Computed values

crystal, case, theory, remark, adsorption energy of the reactant before it reacts (negative values mean binding) [eV], "overall reaction energy, from separated reactants to separated products [eV]", "energy of the adsorbed products relative to the separated reactants, before desorption [eV]", energy of desorption of the gaseous product [eV]
"silanol-terminated SiO2(101) in the α-cristobalite structure, αOH = 4.9 OH/nm² (single silanols only)", "reaction O-H* + Sb(NMe2)3 → O-Sb(NMe2)2* + HNMe2 (first ligand exchange), 1.63 nm² surface cell", r2SCAN+rVV10, not checked against measurements, -1.06, -1.17, -1.17, 0.00